Calculated properties

cyclo-CH(CH$_2$CH$_3$)CH$_2$CH$_2$CH$_2$CH$_2$ adsorbed on Mo(110) by optB88-vdW//rev-vdW-DF2 (remark: the same calculation in rev-vdW-DF2 missed its lab check on binding energies) => harmonic free energy of adsorption at 10 Pa (200 °C) 0.33 eV, harmonic free energy of adsorption at 10 Pa (300 °C) 0.59 eV, harmonic free energy of adsorption at 10 Pa (400 °C) 0.84 eV
RhF$_3$ adsorbed at the Si-terminated (011) face of MnP-structured RhSi, with axes b < a < c by RPBE//rev-vdW-DF2 (remark: the same calculation in rev-vdW-DF2 missed its lab check on binding energies) => harmonic free energy of adsorption at 10 Pa (200 °C) -2.86 eV, harmonic free energy of adsorption at 10 Pa (300 °C) -2.58 eV, harmonic free energy of adsorption at 10 Pa (400 °C) -2.30 eV
SiCl$_2$I$_2$ adsorbed on the Si-terminated NiSi$_2$(111) surface by r2SCAN+rVV10//rev-vdW-DF2 (remark: the same calculation in rev-vdW-DF2 missed its lab check on binding energies) => harmonic free energy of adsorption at 10 Pa (200 °C) 0.74 eV, harmonic free energy of adsorption at 10 Pa (300 °C) 1.00 eV, harmonic free energy of adsorption at 10 Pa (400 °C) 1.27 eV
SiBr$_3$CH$_3$ on Si-terminated C54-TiSi$_2$(111) by optB88-vdW//rev-vdW-DF2 (remark: the same calculation in rev-vdW-DF2 missed its lab check on binding energies) => harmonic free energy of adsorption at 10 Pa (200 °C) 0.71 eV, harmonic free energy of adsorption at 10 Pa (300 °C) 0.96 eV, harmonic free energy of adsorption at 10 Pa (400 °C) 1.22 eV
CO_ads on rhodium (211) by RPBE//rev-vdW-DF2 (remark: the same calculation in rev-vdW-DF2 missed its lab check on binding energies) => harmonic free energy of adsorption at 10 Pa (200 °C) -0.60 eV, harmonic free energy of adsorption at 10 Pa (300 °C) -0.37 eV, harmonic free energy of adsorption at 10 Pa (400 °C) -0.15 eV
dmbd adsorbed on Ru/Si-terminated CsCl-type RuSi(110), dmbd: 2,3-dimethylbutadiene by optB88-vdW//rev-vdW-DF2 (remark: the same calculation in rev-vdW-DF2 missed its lab check on binding energies) => harmonic free energy of adsorption at 10 Pa (200 °C) 0.05 eV, harmonic free energy of adsorption at 10 Pa (300 °C) 0.34 eV, harmonic free energy of adsorption at 10 Pa (400 °C) 0.64 eV
adsorbed Al(CH$_3$CH(CH$_2$)CH$_3$)F$_2$ on the Al-terminated (110) facet of Al$_3$Ta by rev-vdW-DF2 (remark: this method missed its lab check on binding energies) => harmonic free energy of adsorption at 10 Pa (200 °C) -0.85 eV, harmonic free energy of adsorption at 10 Pa (300 °C) -0.56 eV, harmonic free energy of adsorption at 10 Pa (400 °C) -0.27 eV
SiCl$_2$ adsorbed on the Si-terminated (112) surface of tetragonal MoSi$_2$ by r2SCAN+rVV10//rev-vdW-DF2 (remark: the same calculation in rev-vdW-DF2 missed its lab check on binding energies) => harmonic free energy of adsorption at 10 Pa (200 °C) -1.18 eV, harmonic free energy of adsorption at 10 Pa (300 °C) -0.92 eV, harmonic free energy of adsorption at 10 Pa (400 °C) -0.66 eV